Within r2SCAN, a neutral S self-interstitial in MgBaSiS$_4$ (space group P2$_1$/m, no. 11) (28-atom cell, from the pure elements) is found to have a formation energy of 0.41 eV. A neutral Ga antisite on the P site in AlGaPSb (space group P2/m, no. 10) (32-atom cell, from the pure elements) was studied in r2SCAN+D3(BJ), where its formation energy equals 0.91 eV. Within r2SCAN, a neutral vacant Ge site (site 1 of 2) in Ge$_2$Si$_5$ (space group I$\bar{4}$m2, no. 119) (70-atom cell, Ge-rich) is found to have a formation energy of 3.44 eV. A neutral Pd antisite on the Cu site (site 2 of 2) in SnPdCu$_2$ (space group Pmn2$_1$, no. 31) (32-atom cell, from the pure elements) was studied in PBEsol, where its formation energy equals -0.63 eV.